Within scalar-relativistic LDA, an isolated Cd⁰–Cs⁰ atom pair (most stable electronic state found, E = 0 for the dissociated atoms) (remark: not checked against measurements) is found to have an interaction energy (0.8 Å apart) of 733.4 eV, an interaction energy (0.9 Å apart) of 465.2 eV, an interaction energy (1 Å apart) of 294.7 eV, an interaction energy (1.1 Å apart) of 189.1 eV, an interaction energy (1.2 Å apart) of 124.0 eV and an interaction energy (1.3 Å apart) of 83.10 eV. A C atom (bonded to 2 H and O, and to Si of the surface) of intact adsorbed HCHO on clean Si(100)-p(2×2) with buckled dimers (surface concentration Γ = 0.85 nm⁻²) was studied in r²SCAN ΔSCF on r²SCAN+rVV10 geometries (remark: not checked against measurements), where its core-level C 1s binding-energy shift (relative to C bonded to 2 H and O in gaseous HCHO) equals -4.47 eV, its initial-state part of the C 1s shift (relative to C bonded to 2 H and O in gaseous HCHO) equals -0.88 eV and its final-state (screening) part of the C 1s shift (relative to C bonded to 2 H and O in gaseous HCHO) equals -3.59 eV. Within rev-vdW-DF2, the SiH$_{2}$N(CH$_{3}$)$_{2}$* fragmentation step giving N(CH$_{3}$)$_{2}$* + SiH$_{2}$* on an Mo(111) slab is found to have a N-Si distance in the transition state (breaking bond) of 2.60 Å, a magnitude of the transition state's imaginary frequency (rigid slab) of 132 cm-1, a net Bader charge on the adsorbate in the transition state of -0.82 e and a zero-point correction to the forward barrier of -0.08 eV. Within RPBE on r²SCAN geometries, the CTB on (111) in cubic gold (Fm$\bar{3}$m) (remark: not checked against measurements) is found to have a fault energy of 12.3 mJ/m². the reaction Mo(HBr)N* → MoN* + HBr* on Mo/N-terminated β-Mo2N(001) was studied in rev-vdW-DF2 (remark: this method missed its lab check; the top lies below the separated reactants or products), where its activation barrier from the adsorbed reactant equals 0.23 eV. Within PBEsol, wurtzite ZnO with Ca on 8.33% of the cation sites ((0001) film at +2% biaxial strain, one quasi-random Zn44Ca4O48 cell, single domain) (remark: not checked against measurements) is found to have a piezoelectric constant e33 of 1.75 C/m², a piezoelectric constant e31 of -0.47 C/m², a piezoelectric constant e15 of -0.38 C/m² and a piezoelectric constant e31,f of a clamped film of -1.62 C/m². Within HSE06 (partly with r²SCAN force constants) + T-matrix and Boltzmann transport, a B substitutional on N in wurtzite aluminium nitride (P6$_{3}$mc) (net charge -2 per defect, number density 1 x 10^20/cm^3, scattering by free charge carriers excluded) (remark: the same calculation in r2SCAN missed its lab check on dopants that give free carriers; the defect's scattering is probably a little low; the change in the bonds probably reaches beyond the atoms calculated) is found to have a mean phonon-defect scattering rate from the force-constant change alone (2 THz) of 0.54 ns⁻¹, a mean phonon-defect scattering rate from the force-constant change alone (3 THz) of 4.0 ns⁻¹, a mean phonon-defect scattering rate from the force-constant change alone (4 THz) of 110 ns⁻¹, a mean phonon-defect scattering rate from the force-constant change alone (6 THz) of 64 ns⁻¹, a mean phonon-defect scattering rate from the force-constant change alone (8 THz) of 91 ns⁻¹ and a mean phonon-defect scattering rate from the force-constant change alone (12 THz) of 88 ns⁻¹. the reaction BH$_{3}$* + F* → BH$_{2}$* + HF* on the Ru(0001) surface was studied in optB88-vdW//rev-vdW-DF2 (remark: the same calculation in rev-vdW-DF2 missed its lab check), where its activation barrier from the separately adsorbed reactants equals 1.13 eV. the aqueous cleavage of the Si-Cl bond of Si(OSiH3)3-Cl (a cluster model of SiO2 with leftover Cl) by acid hydrolysis with H3O⁺ (3 further explicit waters, etchant at 1 mol/L, associative path) was studied in LC-ωPBE-D3(BJ)/SMD//B3LYP-D4 (remark: this method missed its lab check; the change with temperature is unreliable; probably too high, as the hydronium must stay beside the bond), where its log10 of the Eyring rate per bond in s⁻¹ (80 °C, 1 mol/L of etchant) equals -1.3 and its log10 of the Eyring rate per bond in s⁻¹ (160 °C, 1 mol/L of etchant) equals -0.9. Within DD-r²SCAN, Cu on Hf's site in HfZrO4 (Pc) (net spin 2 μB at charge -1 and 1 μB at charge -2) is found to have a mass-weighted displacement ΔQ between the charge states (-1/-2) of 1.96 amu^½ Å and a largest displacement of an atom between the charge states (-1/-2) of 0.23 Å. Within RPBE, Al segregant at the N-terminated Ir(111)/TiN(111) coincidence interface (areal solute density 1/1.02 nm⁻², commensurate 16:13 surface cells, θ = 13.9°, ε(TiN) = 0.8%, 0.8%) (remark: the same calculation in r2SCAN missed its lab check; an idealized interface, with no sites tried inside the TiN) is found to have a Rice-Wang change in the work of separation per solute atom (negative if embrittling) (solute on the TiN fracture surface) of 0.77 eV. Within r²SCAN+rVV10 with HSE06 band edges, a Sn substitutional on Al in cubic In$_{3}$AlAs$_{4}$ (P$\bar{4}$3m) (ordered phase of the alloy) (remark: this method missed its lab check) is found to have a highest stable charge of 1 e and a lowest stable charge of 0.00 e.